r²SCAN+rVV10 run on Si₂H₆/β-Si₃N₄(0001) adsorption system, bare surface, coverage 0.67 per nm², intact (remark: the surface is metastable, as it has a lower form; at best metastable, as a reacted form is lower in r2SCAN+rVV10) finished: E_vac(after adsorption) − E_vac(before adsorption) = -0.47 eV